Computed values

When SnZrS2SeTe (P3m1) ((2,2) superlattice) is calculated with PBE+D3(BJ), the density is 5.329 g/cm^3, the mean NN distance is 2.658 Å, the length of lattice vector a is 3.761 Å, the lattice parameter c is 24.45 Å, the average distance d_avg from Sn to the 6 nearest atoms is 2.713 Å and the average distance d_avg from Zr to the 6 nearest atoms is 2.682 Å.